Simulation summary

1. Co₃Ir (Pm3̄m), dilute solid solution of chromium: r2SCAN meta-GGA solution energy of Cr relative to its pure element -0.04 eV, solution energy of Cr at the solubility limit 1.08 eV, lattice volume change per dissolved chromium atom 0.5 Å^3